First-principles data

r2SCAN run on In2Al3P4As (R3m) finished: effective mass of electrons = 0.36 m0
r2SCAN run on Zn₃CoN (P4/mmm) finished: lowest optical-branch frequency at the BZ center (negative for an imaginary mode) = -114.1 cm⁻¹